compound  symmetry  case  theory  result
Ni3Pd2Co3  P3m1  iron dopant on a nickel site (site 2 of 3), 16.7% Fe  DFT (PBEsol)  unit cell dimension a 2.567 Å; lattice parameter c 16.38 Å; avg. dopant–NN distance (12 neighbors) 2.562 Å; change in average atomic volume 0.392 %
InAu6Hf  C2/m  neutral gold vacancy defect (next to 8 Au, 1 Hf and 3 In), 32-atom cell  DFT (r2SCAN)  mean outward displacement of first-shell atoms from the defect site -0.068 Å; largest host-atom relaxation distance 0.181 Å
Al4Ga3P2As5  R3m  neutral aluminum-on-gallium antisite (site 1 of 3), 56-atom cell  DFT (LDA)  computed max. energy gap near EF 1.065 eV; computed energy gap between occupied and unoccupied states 1.065 eV
Al2ScB3N6  Cm  neutral boron vacancy defect (site 2 of 3), 36-atom cell  r²SCAN+D3(BJ)-ATM  computed max. energy gap near EF 1.669 eV; computed energy gap between occupied and unoccupied states 1.176 eV